When Cd5Hg3Te8 (Pm) (-3% biaxial strain in the (010) plane) is calculated with Stillinger-Weber (force field), the average volume per atom is 32.8 Å³ per atom.
When hexagonal Cu1 N4 Sc2 Si1 (P-6m2) is calculated with DFT (PBE), the formation energy from the elements is -0.69 eV atom⁻¹.